Calculated properties

When a single Mo adatom on Mo(110) with a 3:1 Mo:Ru mixed surface layer is calculated with r2SCAN+rVV10 (remark: the added element's arrangement is assumed), the nearest Mo neighbor distance in the transition-state geometry of the most favorable hop is 2.26 Å, the height h at the TS of the most favorable hop, above the top atom of the clean surface is 1.77 Å, the atoms-in-molecules (AIM) charge at the saddle point of the minimum-barrier hop is 0.00 e and the absolute Hirshfeld spin moment of the adatom at the saddle point of the easiest hop is 0.00 μ_B.